Simulation summary

Crystal, System, Method, Remark, Isotropic ⁶⁷Zn hyperfine coupling [MHz], Principal ⁶⁷Zn hyperfine value (smallest in size) [MHz], Principal ⁶⁷Zn hyperfine value (middle in size) [MHz], Principal ⁶⁷Zn hyperfine value (largest in size) [MHz]
amorphous oxide of Ga and Zn in the atomic ratio 1:2, "Zn atom (neighbours O at 1.92, 2.00, 2.02 and 2.04 Å; nearest metal Zn at 2.74 Å; 2.19 Å from the defect) at an O vacancy (charge +1; the missing O was bonded to 1 Ga and 3 Zn; nearest metals Zn at 1.6 Å, Zn at 1.9 Å, Zn at 2.2 Å, Ga at 3.2 Å and Zn at 3.2 Å)", DFT-r2SCAN, not checked against measurements; a learned potential made the glass; the isotropic part lacks core polarization; this form is never the stable one in HSE06, 16.9, 12.7, 15.3, 22.7
amorphous In-Ga-Zn oxide (In:Ga:Zn = 1:3:6), "Zn atom (neighbours O at 1.94, 1.94 and 1.97 Å; nearest metal Ga at 2.62 Å; 5.56 Å from the defect) at an O vacancy holding one H (charge 0; as H on metal; the missing O was bonded to 2 Ga and 2 Zn; nearest metals Zn at 1.8 Å, Zn at 2.2 Å, Ga at 2.7 Å, Ga at 3.1 Å and Ga at 3.4 Å)", HSE06 on r2SCAN geometries, not checked against measurements; a learned potential made the glass; the isotropic part lacks core polarization; this form is never the stable one in HSE06, 130, 119, 127, 145
amorphous oxide of Ga and Zn in the atomic ratio 1:1, "Zn atom (neighbours O at 1.92, 1.94 and 2.04 Å; H at 1.84 Å; nearest metal Ga at 2.89 Å; 1.84 Å from the defect) at an O vacancy holding one H (charge 0; as H on metal; the missing O was bonded to 2 Ga and 2 Zn; nearest metals Ga at 1.6 Å, Ga at 1.7 Å, Zn at 2.1 Å, Zn at 2.4 Å and Zn at 2.9 Å)", HSE06 on r2SCAN geometries, not checked against measurements; a learned potential made the glass; the isotropic part lacks core polarization; this form is never the stable one in HSE06, 37.2, 33.7, 34.5, 43.2
amorphous 1:1:2 indium-gallium-zinc oxide, "Zn atom (neighbours O at 1.87, 1.96, 1.99 and 2.01 Å; nearest metal Zn at 2.90 Å; 2.32 Å from the defect) at an O vacancy (charge +1; the missing O was bonded to 1 In, 1 Ga and 2 Zn; nearest metals In at 1.6 Å, Zn at 2.3 Å, Zn at 2.5 Å, Ga at 2.7 Å and Zn at 3.5 Å)", LAK on r2SCAN geometries, not checked against measurements; a learned potential made the glass; the isotropic part lacks core polarization; this form is never the stable one in HSE06, -9.4, -8.3, -9.0, -11.0
amorphous 2:2:1 indium-gallium-zinc oxide, "Zn atom (neighbours O at 1.94, 1.97, 1.98 and 2.00 Å; nearest metal Zn at 2.94 Å; 2.9 Å from the defect) at interstitial H (charge 0; as H on metal; nearest metals Zn at 2.0 Å, Zn at 2.1 Å, Ga at 2.8 Å, Zn at 2.9 Å and Ga at 3.0 Å)", LAK on r2SCAN geometries, a learned potential made the glass; the isotropic part lacks core polarization; this form is never the stable one in HSE06, -5.2, -5.0, -5.3, -5.4
amorphous oxide of Ga and Zn in the atomic ratio 1:5, "Zn atom (neighbours O at 1.94, 1.96 and 1.98 Å; H at 1.72 and 1.82 Å; nearest metal Ga at 3.05 Å; 1.72 Å from the defect) at an O vacancy holding two H (charge +1; as two H on metals; the missing O was bonded to 2 Ga and 1 Zn; nearest metals Ga at 1.7 Å, Zn at 1.8 Å, Ga at 2.9 Å, Zn at 3.5 Å and Zn at 3.5 Å)", DFT-r2SCAN, a learned potential made the glass; the isotropic part lacks core polarization; this form is never the stable one in HSE06, -70.5, -52.2, -69.4, -89.9
reduced-density amorphous InGaZnO₄ (ρ = 4.75 g cm⁻³), "Zn atom (neighbours O at 1.92, 1.97 and 2.03 Å; nearest metal Ga at 2.87 Å; 3.82 Å from the defect) at an O vacancy holding one H (charge 0; as H on metal; the missing O was bonded to 1 Ga and 3 Zn; nearest metals Ga at 1.6 Å, Zn at 1.8 Å, Zn at 2.2 Å, Zn at 3.7 Å and Zn at 3.8 Å)", LAK on r2SCAN geometries, not checked against measurements; a learned potential made the glass; the isotropic part lacks core polarization; this form is never the stable one in HSE06, 116, 106, 110, 132
amorphous In-Zn oxide (In:Zn = 1:3), "Zn atom (neighbours O at 2.00, 2.00, 2.02 and 2.06 Å; H at 1.84 Å; nearest metal Zn at 2.85 Å; 1.84 Å from the defect) at interstitial H (charge 0; as H on metal; nearest metals Zn at 1.7 Å, Zn at 1.8 Å, Zn at 2.8 Å, Zn at 2.9 Å and In at 2.9 Å)", HSE06 on r2SCAN geometries, a learned potential made the glass; the structure isn't a minimum in HSE06; the isotropic part lacks core polarization; this form is never the stable one in HSE06, -24.6, -13.1, -27.9, -32.7
amorphous oxide of Ga and Zn in the atomic ratio 2:1, "Zn atom (neighbours O at 1.87, 1.97, 2.01, 2.24 and 2.34 Å; nearest metal Ga at 2.84 Å; 3.97 Å from the defect) at interstitial H (charge 0; as H on metal; nearest metals Zn at 1.8 Å, Zn at 1.9 Å, Zn at 2.8 Å, Zn at 3.1 Å and Ga at 3.3 Å)", HSE06 on r2SCAN geometries, a learned potential made the glass; the isotropic part lacks core polarization; this form is never the stable one in HSE06, 19.7, 17.4, 18.2, 23.6
amorphous oxide of In and Zn in the atomic ratio 1:5, "Zn atom (neighbours O at 1.89, 1.92 and 2.07 Å; H at 1.71 Å; nearest metal Zn at 2.69 Å; 1.71 Å from the defect) at interstitial H (charge 0; as H on metal; nearest metals Zn at 1.7 Å, Zn at 1.8 Å, Zn at 2.1 Å, Zn at 3.0 Å and Zn at 3.1 Å)", HSE06 on r2SCAN geometries, a learned potential made the glass; the structure isn't a minimum in HSE06; the isotropic part lacks core polarization; this form is never the stable one in HSE06, 0.7, -4.7, -10.2, 17.0
amorphous 1:1:4 indium-gallium-zinc oxide, "Zn atom (neighbours O at 1.95, 2.10, 2.15, 2.16 and 2.19 Å; nearest metal Zn at 2.67 Å; 4.4 Å from the defect) at interstitial H (charge 0; as H on metal; nearest metals Zn at 1.7 Å, Zn at 1.7 Å, Zn at 3.3 Å, Ga at 3.4 Å and In at 3.5 Å)", DFT-r2SCAN, a learned potential made the glass; the structure isn't a minimum in HSE06; the isotropic part lacks core polarization; this form is never the stable one in HSE06, -13.0, -11.9, -12.2, -15.0
amorphous In-Ga-Zn oxide (In:Ga:Zn = 4:2:3), "Zn atom (neighbours O at 1.93, 1.95, 1.96 and 1.99 Å; nearest metal Zn at 2.99 Å; 4.02 Å from the defect) at interstitial H (charge 0; as H on metal; nearest metals Zn at 1.8 Å, Ga at 2.6 Å, Zn at 2.8 Å, In at 2.8 Å and In at 3.1 Å)", LAK on r2SCAN geometries, a learned potential made the glass; the structure isn't a minimum in HSE06; the isotropic part lacks core polarization; this form is never the stable one in HSE06, 0.4, -0.7, -1.6, 3.3
amorphous 1:4:1 indium-gallium-zinc oxide, "Zn atom (neighbours O at 1.90, 1.96, 1.98, 2.11 and 2.30 Å; nearest metal Ga at 2.70 Å; 5.19 Å from the defect) at an O vacancy (charge +1; the missing O was bonded to 1 In, 1 Ga and 1 Zn; nearest metals Ga at 1.7 Å, In at 2.0 Å, Zn at 2.5 Å, Ga at 3.2 Å and Ga at 3.5 Å)", LAK on r2SCAN geometries, not checked against measurements; a learned potential made the glass; the isotropic part lacks core polarization; this form is never the stable one in HSE06, 8.8, 7.8, 8.1, 10.3
amorphous In-Ga-Zn oxide (In:Ga:Zn = 1:3:2), "Zn atom (neighbours O at 1.96, 2.04, 2.13, 2.19 and 2.29 Å; nearest metal Zn at 2.77 Å; 4.29 Å from the defect) at interstitial H (charge 0; as H on metal; nearest metals Zn at 1.7 Å, Ga at 2.8 Å, Ga at 2.8 Å, Zn at 3.0 Å and Zn at 3.1 Å)", HSE06 on r2SCAN geometries, a learned potential made the glass; the structure isn't a minimum in HSE06; the isotropic part lacks core polarization; this form is never the stable one in HSE06, -1.3, 0.5, -1.9, -2.4
amorphous oxide of In and Zn in the atomic ratio 1:2, "Zn atom (neighbours O at 1.95, 1.96, 1.98 and 2.04 Å; nearest metal Zn at 2.74 Å; 3.92 Å from the defect) at an O vacancy holding one H (charge 0; as H on metal; the missing O was bonded to 4 Zn; nearest metals Zn at 1.7 Å, Zn at 1.8 Å, Zn at 2.3 Å, Zn at 3.2 Å and Zn at 3.4 Å)", DFT-r2SCAN, not checked against measurements; a learned potential made the glass; the isotropic part lacks core polarization; this form is never the stable one in HSE06, -4.4, -0.4, -6.2, -6.7
amorphous oxide of In and Zn in the atomic ratio 1:1, "Zn atom (neighbours O at 1.97, 2.02 and 2.03 Å; nearest metal Zn at 2.79 Å; 1.73 Å from the defect) with the most spin in its sphere at an O vacancy (charge +1; the missing O was bonded to 1 In and 2 Zn; nearest metals Zn at 1.7 Å, Zn at 2.0 Å, In at 2.4 Å, In at 3.4 Å and Zn at 3.6 Å)", HSE06 on r2SCAN geometries, not checked against measurements; a learned potential made the glass; the structure isn't a minimum in HSE06; it may ionize in a larger cell; the isotropic part lacks core polarization; this form is never the stable one in HSE06, 394, 384, 384, 416